{"compound": "orthorhombic Sn2Te3", "space_group": "Pnma", "method": "r²SCAN with spin–orbit coupling", "VB spin splitting [meV]": 0.00, "k-linear spin-splitting coefficient of the valence band [eV Å]": 0.00, "magnitude of the conduction-band spin splitting [meV]": 0.00, "conduction-band spin-splitting coefficient α [eV Å]": 0.00}
{"compound": "BiPtS", "space_group": "P213", "method": "DFT-HSE06", "calculated electronic band gap Eg with SOC included [eV]": 0.00}
{"compound": "Y2Pt4Zn3Al", "space_group": "P-4m2", "method": "DFT-r2SCAN", "ε2^inter(3 eV)": 8.3, "ε2^inter(5 eV)": 6.0}
{"compound": "orthorhombic C4H8AgNO2S", "space_group": "P2_12_12_1", "method": "r²SCAN+rVV10 shifted to the HSE06 gap", "refractive index n along [100] at λ = 589 nm": 1.82, "refractive index along the b axis at 589 nm": 1.80, "refractive index at 589 nm for light polarized along c": 1.77}